Calculated properties

With r²SCAN+rVV10, we obtain for CsSbSe₂(100) [P2₁/c] (top layer CsSe, then Se, from the bulk band edges) a CBM depth below vacuum of 2.67 eV. Calculations on the (010) surface of GaNbO4 [C2/m] (ending in GaNbO4 over GaNbO4, from the bulk band edges) with r2SCAN yield a CBM depth below vacuum of 3.41 eV. Calculations on α-Gd₂NCl₃(010) (top layer 0.5 Cl (out of NCl), then Gd, Cl, NCl₀.₅ (out of NCl) and Cl, from the bulk band edges) with HSE06 yield a CBM depth below vacuum of 2.07 eV. With HSE06, we obtain for ordered InAs₀.₂₅P₀.₇₅(110) [P4̄3m] (top layer In₂AsP, then In₂P₂, from the bulk band edges) a CBM depth below vacuum of 4.34 eV.